{"formula": "orthorhombic zirconium diphosphide", "sg": "Pnma", "case": "r2SCAN cell and atomic positions, with c > a > b", "xc": "r2SCAN + spin-orbit coupling", "ρ₀λ product along a (constant mean free path approximation) [×10⁻¹⁶ Ω m²]": 39.0, "resistivity–mean free path product for transport along b, constant-λ approximation [×10⁻¹⁶ Ω m²]": 50.4, "product of bulk resistivity and electron mean free path for current along c, with constant mean free path [×10⁻¹⁶ Ω m²]": 96.4, "ρ×λ figure of merit (constant mean free path, from the isotropic average of the conductivity tensor) [×10⁻¹⁶ Ω m²]": 53.7}
{"formula": "isolated neutral Ni–Xe atom pair", "case": "Φ = V/V_C, with V_C the bare-nucleus Coulomb repulsion, lowest electronic state found", "xc": "scalar-relativistic r2SCAN", "remark": "not checked against measurements", "screening function Φ(R = 2.2 Å)": 6.28e-05, "screening function Φ(R = 2.4 Å)": 1.7e-05, "screening function Φ(R = 2.6 Å)": 4.08e-07, "screening function Φ(R = 2.8 Å)": -4.88e-06}
{"formula": "single I_Si defect 0.5 Å beneath the Si-terminated t-MoSi2(112) surface", "case": "off-site relaxation of I", "xc": "rev-vdW-DF2", "remark": "this method missed its lab check on pure metals", "reaction energy for substituting I for Si, consuming HI(g) and yielding ½ H2(g) and Si(s) [eV]": -0.67, "energy of the impurity at this site relative to the same kind of site 4.4 Å deep (negative means more stable here) [eV]": -4.26}
{"formula": "D023 Al3Zr(114) / 4 atomic planes of hcp Ru(0001) / D023 Al3Zr(114) junction", "case": "in bottom-up order, commensurate supercell of 2:18:2 surface cells, at most 3% strain, no twist between close-packed rows, electrodes mutually aligned", "xc": "r²SCAN", "remark": "an idealized interface; a lower structure may exist", "interlayer spacing (between the Ru and the upper Al3Zr) [Å]": 2.17, "shortest Ru–Al distance across the interface between Ru and the upper Al3Zr [angstrom]": 2.52, "shortest Ru–Zr distance across the interface between Ru and the upper Al3Zr [angstrom]": 2.69}
{"formula": "gas-phase ligand exchange MoH2Cp2 + Al(CH3)3 → MoH(CH3)Cp2 + AlH(CH3)2", "xc": "ωB97M-V//ωB97X-D3(BJ)", "Eckart κ(T) for the highest transition state at T = 100 °C": 1.2, "Eckart κ(T) for the highest transition state at T = 200 °C": 1.1, "Eckart κ(T) for the highest transition state at T = 300 °C": 1.1, "Eckart κ(T) for the highest transition state at T = 400 °C": 1.1}
{"formula": "amorphous Al2O3 surface bearing 7.2 OH groups per nm²", "case": "reaction C6H6N* + H2 → aniline + H* at a full inhibitor layer of aniline (bound by aniline + OH* → C6H6N* + H2O; 4.5 per nm²), supercell area of 1.11 nm²", "xc": "rev-vdW-DF2//r2SCAN+rVV10", "remark": "r2SCAN+rVV10 missed its lab check on layers' densities and losses; one patch of a glass that a learned potential made; the slab has a lower form", "E_TS − E_IS, with the adsorbed state as initial state (IS) [eV]": 1.69, "ΔE‡ relative to the separated reactants [eV]": 1.63, "ΔE_rxn (separated reactants → adsorbed products) [eV]": 1.00, "E(separated products) − E(separated reactants) [eV]": 1.40, "E_des of the gaseous product [eV]": 0.41}
{"formula": "fourth transition state in the aqueous cleavage of the Si-O bond of SiF3-OSO2OH (a cluster model of SiO2 in sulfuric acid) by water (helped by H3PO4)", "case": "3 further explicit waters, etchant at 1 mol/L, associative path; at this point: Si-O breaks", "xc": "ωB97M-V/SMD//B3LYP-D4", "Wiberg bond order between the central Si and the leaving O": 0.05, "partial charge on the central Si from IAO population analysis [e]": 2.03, "net atomic charge of the leaving O from IAO population analysis [e]": -0.96}
{"formula": "methylated amorphous SiO2 (a model of SiOCH), with 2.8 Si-CH3 and 1.4 OH per nm², carrying the product of O-H* + RuCp2 → O-Ru(C5H5)* + CpH", "case": "H2 adsorbed, surface cell area 1.45 nm², p = 10 Pa", "xc": "transition-state theory on optB88-vdW//r2SCAN+rVV10", "remark": "not checked against measurements; one patch of a glass that a learned potential made; the slab may have a lower form", "base-10 logarithm of the equilibrium fractional coverage of the intact adsorbate at 250 °C, without reactions": -7.7}
{"formula": "amorphous InGaZnO4 generated with a cooling rate of 270 K/ps", "case": "In atom (neighbours O at 2.04, 2.13 and 2.26 Å; nearest metal Ga at 3.26 Å; 3.55 Å from the defect) with the most spin in its sphere at an O vacancy holding one H (charge 0; as H on metal; the missing O was bonded to 2 In, 1 Ga and 1 Zn; nearest metals Ga at 1.8 Å, Zn at 1.8 Å, In at 2.3 Å, In at 3.5 Å and In at 3.6 Å)", "xc": "r²SCAN", "remark": "a learned potential made the glass; this form is never the stable one in HSE06", "s-projected atomic spin population (PAW sphere) [electrons]": 0.147, "spin-up minus spin-down p occupancy of the atom's PAW sphere [electrons]": 0.089, "d-projected spin population within the atomic PAW sphere [electrons]": 0.004}
{"formula": "gaseous nacnac⁻", "case": "singlet, anion of: the neutral radical of the N,N'-dimethyl-2,4-pentanediiminato ligand", "xc": "ωB97X-D3(BJ)", "minimum C-H bond length [angstrom]": 1.091, "longest C-H bond [angstrom]": 1.114, "minimum C-N bond length [angstrom]": 1.311, "longest C-N bond [angstrom]": 1.443, "C-C bond length (min.) [angstrom]": 1.428, "maximum carbon-carbon bond distance [angstrom]": 1.531}
{"formula": "cubic ruthenium monosilicide", "sg": "Pm-3m", "case": "isolated [111] nanowire with a diameter of 0.43 nm, made, modeled as a periodic Ru3Si3 cell of 6 atoms", "xc": "PBEsol on rescaled r2SCAN geometries", "remark": "this method missed its lab check on elements' work functions", "electron work function [eV]": 4.52}
{"formula": "otherwise clean Si(001)-2×1", "case": "band of the Si-H stretch of SiH bonded to Ge and two Si (one mode per cell) at the reacting site after the step SiH2* → SiH* + H* (bridging neighbouring atoms of two dimers in one row (Si and Ge)), 2.4 nm² cell", "xc": "GGA-PBEsol", "remark": "the product may have lower forms", "harmonic frequency [1/cm]": 1982}
{"formula": "SiBr* + H* → HBr* + Si* on the silicon-terminated (10-12) surface of TaSi2", "xc": "harmonic transition-state theory on RPBE//rev-vdW-DF2", "remark": "the surface itself rearranges; an earlier saddle may be higher", "log10 of the forward rate constant in site⁻¹ s⁻¹ at 200 °C and unit coverages": -4.8, "log10 of the forward rate constant in site⁻¹ s⁻¹ at 300 °C and unit coverages": -1.7, "log10 of the forward rate constant in site⁻¹ s⁻¹ at 400 °C and unit coverages": 0.5, "common logarithm of the rate constant of the back reaction in s⁻¹ per site, at 300 °C and unit coverages": 7.9}
{"formula": "the reaction Ir(MeCp)(chd)* → Ir(chd)* + (MeCp)* on Ir(111) precovered with 5.0 O per nm²", "case": "1.61 nm² cell, chd: 1,3-cyclohexadiene", "xc": "r2SCAN+rVV10//rev-vdW-DF2", "remark": "the same calculation in rev-vdW-DF2 missed its lab check on clean surfaces' barriers; the barrier may be too high, as the path starts above the reactants' lowest state; DFT didn't follow the whole path", "activation energy from the adsorbed reactant [eV]": 0.80}
{"formula": "WF6 adsorption complex on clean Mo(110)", "case": "associative (non-dissociative) adsorption at 0.89 nm⁻²", "xc": "r2SCAN+rVV10", "remark": "partly dissociated, with a bond stretched by over 18%; at best metastable, as a reacted form is lower in r2SCAN+rVV10", "surface preparation energy (distortion to the adsorption geometry) [eV]": 0.37, "distortion energy of the adsorbate, E_dist,ads [eV]": 6.43, "interaction energy (E_int) of the distorted fragments, adsorbate and surface [eV]": -9.65, "nonlocal correlation contribution to the adsorption energy (dispersion) [eV]": -0.60}
{"formula": "2H-tungsten diselenide", "sg": "P6_3/mmc", "case": "complex formed by O at the Se position and N at the Se position, 2H polytype, at the measured lattice, charge -1, atom: W with 1 N at 2.02 Å, 1 O at 2.09 Å and 4 Se at 2.54 to 2.55 Å, 2.0 Å from the defect", "xc": "r²SCAN", "W Bader charge q (ground state) [e]": 1.46, "shift in the QTAIM atomic charge of W from its value in the defect-free crystal [e]": 0.36}
{"formula": "rutile titanium dioxide", "case": "complex formed by an interstitial H atom and an interstitial H atom, charge 0, spin 1, about C1 symmetry, nucleus: Ti with 6 O at 1.99 to 2.04 Å, 5.46 Å from the atom with the most spin", "xc": "r2SCAN on HSE06 geometries", "remark": "hardly checked against measurements for such a metal; the orbital term is left out, and may be large; in a test radical the isotropic part was over 25% off the all-electron value", "anisotropic HFCC b(⁴⁷Ti) in A∥ = A_iso + 2b [MHz]": 4.05}
{"formula": "polar orthorhombic (Pca21) ZrO2 with Lu on 6.25% of the cation sites and Nb on 6.25% of the cation sites", "case": "stress-free, one quasi-random Zr28Lu2Nb2O64 cell, single domain, axis 1 the long one and 3 along the polarization as counted from fluorite", "xc": "GGA-PBEsol", "remark": "not checked against measurements", "piezoelectric modulus e33 [C/m2]": -1.55, "piezoelectric modulus e31 [C/m2]": -1.73, "piezoelectric modulus e32 [C/m2]": -1.80, "piezoelectric modulus e15 [C/m2]": -0.27, "piezoelectric modulus e24 [C/m2]": 0.82}
{"formula": "the reaction Al(N(CH3)2)3F* → Al(N(CH3)2)3* + F* on Al/Rh-terminated RhAl(110)", "xc": "harmonic transition-state theory on rev-vdW-DF2", "remark": "this method missed its lab check on barriers", "log10(k_f/s⁻¹) at 200 °C": 4.6, "log10(k_f/s⁻¹) at 300 °C": 6.3, "log10(k_f/s⁻¹) at 400 °C": 7.4, "common logarithm of the rate constant of the back reaction in s⁻¹ per site, at 300 °C and unit coverages": 7.1}
{"formula": "cubic LiIrIn2", "sg": "Fm-3m", "case": "r2SCAN-relaxed structure", "xc": "PBEsol + Boltzmann transport with a constant mean free path", "remark": "the same calculation in r2SCAN missed its lab check", "initial slope dρ_H/dB of the ordinary Hall resistivity at 295 K (negative if electron-like) [×10⁻¹⁰ m³/C]": 0.699}
{"formula": "4H-SiC(0001), with one H on each top Si atom, after adsorbing 12.2 H per nm²", "case": "cell area 0.98 nm²", "xc": "r2SCAN+rVV10", "remark": "a rebuilt layer, which a real surface needn't reach; from a provisional projection; on the hexagonally stacked one of this polytype's two terraces", "avg. ICOHP(Si–C) before modification (intact back bonds, lifted surface Si bound to 1 added H) [eV]": -7.02, "mean ICOHP of unbroken Si–C backbonds after surface modification (lifted surface Si bound to 1 added H) [eV]": -6.79}
{"formula": "amorphous Ga2O3", "case": "Ga atom (bonded to 5 O; 2.99 Å from the defect) at interstitial H (charge -1; as a hydroxyl; nearest metals Ga at 2.2 Å, Ga at 2.7 Å, Ga at 3.0 Å, Ga at 3.2 Å and Ga at 3.3 Å)", "xc": "r²SCAN", "remark": "such values missed their lab check; a learned potential made the glass; metals trap two of the electrons, and in HSE06 such forms are almost never as stable as charge +1; includes a lasting rearrangement of the glass", "⁷¹Ga QCC (C_Q) [MHz]": -20.4, "quadrupole asymmetry parameter η": 0.28}
{"formula": "the aqueous conversion of [TiF(OH)4]⁻ (trigonal bipyramidal, singlet) to [TiOF(OH)2]⁻ (tetrahedral, singlet)", "case": "balanced by liquid water", "xc": "ωB97M-V/SMD//B3LYP-D4 with no outer waters", "remark": "not checked against measurements", "ΔG⦵ at 25 °C [kJ mol⁻¹]": -11.7}
{"formula": "cubic tungsten", "sg": "Im-3m", "case": "substitutional Al", "xc": "RPBE + defect scattering theory", "remark": "spin-orbit coupling would change it", "residual resistivity per atomic percent in the dilute limit [μΩ cm per at.%]": 7.47}
{"formula": "gaseous CH3CF=CH2", "case": "name: 2-fluoropropene", "xc": "ωB97X-D3(BJ)", "zero-point energy [eV]": 1.980}
{"formula": "gaseous Si(NsBu2)", "case": "name: (di-sec-butylamido)silicon", "xc": "r2SCAN-D4//ωB97X-D3(BJ)", "remark": "not checked against measurements; a ground state's spin is unsure", "adiabatic electron affinity (AEA) [eV]": 0.37, "anion vertical detachment energy [eV]": 0.47}
{"formula": "SiCl2I2 adsorbate on CoSi2(111), Si-terminated", "xc": "rev-vdW-DF2", "remark": "this method missed its lab check", "adsorption energy ΔE_ads (exothermic negative) [eV]": -0.58, "energy of formation from HCl(g), SiH4(g), HI(g) and H2(g) [eV]": -3.44}
{"formula": "atomic H adsorbed on Si-terminated Mo5Si3(110)", "xc": "rev-vdW-DF2", "net charge of the adsorbed species by Bader analysis [e]": -0.38, "change in work function due to adsorption of one adsorbate per 1.01 nm² [eV]": -0.01, "largest harmonic frequency of the adsorbed species [1/cm]": 1323}
{"formula": "the aqueous equilibrium [WO2Cl(OH)2(H2O)]⁻ + Cl⁻ + H⁺ ⇌ [WO2Cl2(OH)(H2O)]⁻ + H2O", "xc": "ωB97M-V/SMD//B3LYP-D4 with 12 explicit outer waters plus a DLPNO-CCSD(T) correction found without them", "remark": "not checked against measurements, and ωB97M-V/SMD's mean absolute error on binding constants is 1.8 log units", "logarithmic equilibrium constant log K at 25 °C": -1.2}
{"formula": "one Y atom on a free-standing 1H-WS2 sheet with an isolated W vacancy", "xc": "rev-vdW-DF2 on r2SCAN+rVV10 geometries", "remark": "the same calculation in r2SCAN+rVV10 missed its lab check", "adsorption energy at the most stable site, relative to the isolated atom (positive = bound) [eV]": 9.87, "energy of the transition state for crossing the sheet, with the free atom as zero [eV]": -6.28, "lowest-energy-site energy with respect to an adatom on the pristine monolayer [eV]": -7.94, "energy difference between the penetration transition state and an adatom on the pristine sheet, positive if the transition state is higher [eV]": -4.35}
{"formula": "gas-phase dissociative electron attachment e⁻ + 4-MeOC6H4NH2 → C7H7O⁻ (SMILES COc1cc[c]cc1) + NH2", "case": "parent molecule: 4-methoxyaniline", "xc": "r2SCAN-D4//ωB97X-D3(BJ)", "remark": "not checked against measurements", "thermochemical onset at 0 K [eV]": 3.29}
{"formula": "the (11-27)[1-100] symmetric tilt grain boundary in hcp Hf", "xc": "RPBE", "remark": "not checked against measurements; may depend on the cell's size", "work of separation of the interface [J/m²]": 2.74}